Simulation summary

## Li5SbS (P4/mmm)
r²SCAN results
shortest Li–S bond length: 2.54 angstrom
closest Li–Li contact distance: 2.73 angstrom
shortest Li–Sb bond length: 2.82 angstrom